Calculated properties

gaseous SiH2(NCO) (name: dihydrido(isocyanato)silicon) was studied in G0W0@ωB97X-D3(BJ)//ωB97X-D3(BJ) (remark: not checked against measurements), where its binding energy of occupied level 1, counted from the highest, with levels of like energy grouped equals 8.8 eV, its binding energy of occupied level 2, counted from the highest, with levels of like energy grouped equals 11.4 eV, its binding energy of occupied level 3, counted from the highest, with levels of like energy grouped equals 11.9 eV, its binding energy of occupied level 4, counted from the highest, with levels of like energy grouped equals 12.4 eV, its binding energy of occupied level 5, counted from the highest, with levels of like energy grouped equals 13.6 eV and its binding energy of occupied level 6, counted from the highest, with levels of like energy grouped equals 15.4 eV.

gaseous Ru(CO)3(CNMe) (name: tricarbonyl(methyl isocyanide)ruthenium) was studied in G0W0@ωB97X-D3(BJ)//ωB97X-D3(BJ) (remark: not checked against measurements), where its binding energy of occupied level 1, counted from the highest, with levels of like energy grouped equals 7.4 eV, its binding energy of occupied level 2, counted from the highest, with levels of like energy grouped equals 8.3 eV, its binding energy of occupied level 3, counted from the highest, with levels of like energy grouped equals 9.2 eV, its binding energy of occupied level 4, counted from the highest, with levels of like energy grouped equals 13.3 eV, its binding energy of occupied level 5, counted from the highest, with levels of like energy grouped equals 13.4 eV and its binding energy of occupied level 6, counted from the highest, with levels of like energy grouped equals 13.9 eV.